First-principles data

Calculations on HgGa4P4Se (R3m) with r2SCAN yield a B0 of 79 GPa.